DFT-r2SCAN predicts that the Nb 3d core level of CuNbO3F (P-1) (reference: niobium, in space group 229) has a core-level-to-VBM binding energy difference of 205.07 eV, a core-level shift of 2.77 eV, an initial-state contribution to the core-level shift of 0.96 eV and a final-state screening contribution to the chemical shift of 1.81 eV.

DFT-HSE06 predicts that the Ta 4f7/2 core level of lanthanum heptatantalate (LaTa$_{7}$O$_{19}$) (P$\bar{6}$c2, hexagonal) has a core-level-to-VBM binding energy difference of 22.80 eV.

DFT-r2SCAN predicts that the O 1s core level of Bi$_{2}$GeO$_{5}$ (Cmc2$_{1}$, orthorhombic) (reference: IrO2, in space group 136) has a core-level-to-VBM binding energy difference of 528.43 eV, a core-level shift of -1.57 eV, an initial-state contribution to the core-level shift of -2.82 eV and a final-state screening contribution to the chemical shift of 1.26 eV.

DFT-HSE06 gives the O 1s core level of vanadium sesquioxide (V$_{2}$O$_{3}$) (C2/c, monoclinic) a core-level-to-VBM binding energy difference of 528.29 eV.

DFT-HSE06 predicts that the Al 2p3/2 core level of β-AlGaO$_{3}$ has a core-level-to-VBM binding energy difference of 71.21 eV.

r2SCAN+U gives the Co 2p3/2 core level of CoBiBa$_{2}$O$_{6}$ (I4/mmm, tetragonal) a core-level-to-VBM binding energy difference of 782.14 eV.

DFT-r2SCAN gives the Te 3d core level of BaTeS$_{3}$ (Pnma, orthorhombic) (reference: NiTe2, in space group 164) a core-level-to-VBM binding energy difference of 574.35 eV, a core-level shift of 1.73 eV, an initial-state contribution to the core-level shift of 0.45 eV and a final-state screening contribution to the chemical shift of 1.28 eV.

DFT-r2SCAN gives the Ga 2p core level of luzonite AlGa$_{3}$As$_{4}$ (P$\bar{4}$3m, cubic) (reference: gallium, in space group 64) a core-level-to-VBM binding energy difference of 1116.56 eV, a core-level shift of 0.16 eV, an initial-state contribution to the core-level shift of -0.43 eV and a final-state screening contribution to the chemical shift of 0.59 eV.